Calculated properties

trigonal CoPt2Ni3 (space group P-3m1) by HSE12s => density of states within about 0.2 eV of the Fermi energy 0.242 states/eV per atom, spin polarization P close to the Fermi level 5.51 %
trigonal tantalum heminitride (space group P-31m), Ta-site Co, on 1 of 18 sublattice sites by PBEsol => substitution energy E_sub 2.39 eV
DyVO4 (space group I41/amd), (110) surface, 5.0 Å film by HSE06 => ionization potential 8.57 eV
(1 1 0)-oriented tetragonal Pb3SnSe4 surface (space group P4/mmm), 12.1-Å-thick slab by HSE06 => calculated electronic band gap 1.33 eV